DFT results

[r2SCAN with HSE06's shift] amorphous Ta2O5-Y2O3-HfO2 (molar ratio 38.2:24.4:37.4) (remark: a learned potential made the glass): theoretical Tauc gap = 4.91 eV, refractive index at 633 nm = 2.085
[r2SCAN with HSE06's shift] amorphous SiO2-SrO-P2O5 (molar ratio 66.3:28.4:5.3) (remark: a learned potential made the glass): theoretical Tauc gap = 6.65 eV, refractive index at 633 nm = 1.555
[r2SCAN with HSE06's shift] amorphous Al2O3-Ta2O5-HfO2 (molar ratio 42.4:27.1:30.5) (remark: a learned potential made the glass): theoretical Tauc gap = 5.00 eV, refractive index at 633 nm = 1.919
[r2SCAN with HSE06's shift] amorphous La2O3 (remark: a learned potential made the glass): theoretical Tauc gap = 4.77 eV, refractive index at 633 nm = 2.081
[r2SCAN with HSE06's shift] amorphous SnO2-In2O3-Al2O3 (molar ratio 66.7:23.3:10) (remark: a learned potential made the glass): theoretical Tauc gap = 2.40 eV, refractive index at 633 nm = 2.045
[r2SCAN with HSE06's shift] amorphous Zr44Mg31Hf25 oxynitride with 13% N (remark: a learned potential made the glass): theoretical Tauc gap = 4.17 eV, refractive index at 633 nm = 2.141
[r2SCAN with HSE06's shift] amorphous Si0.71Ca0.29O0.78N0.62 (remark: a learned potential made the glass): theoretical Tauc gap = 4.99 eV, refractive index at 633 nm = 1.779
[r2SCAN with HSE06's shift] amorphous Hf0.42Al0.29Zr0.2La0.09O1.68N0.09 (remark: a learned potential made the glass): theoretical Tauc gap = 4.71 eV, refractive index at 633 nm = 2.041
[r2SCAN with HSE06's shift] amorphous Si0.81B0.19O0.38N1.02 (remark: a learned potential made the glass): theoretical Tauc gap = 4.83 eV, refractive index at 633 nm = 1.881
[r2SCAN with HSE06's shift] amorphous Sb58Se42 (remark: a learned potential made the glass; this method failed a lab check: Tauc gap, between like materials): theoretical Tauc gap = 0.514 eV
[r2SCAN with HSE06's shift] amorphous Ge43Se40As17 (remark: a learned potential made the glass; this method failed a lab check: Tauc gap, between like materials): theoretical Tauc gap = 0.834 eV
[r2SCAN with HSE06's shift] amorphous Hf0.4Al0.29Y0.17Sc0.14O0.9N0.53 (remark: a learned potential made the glass): theoretical Tauc gap = 3.82 eV, refractive index at 633 nm = 2.198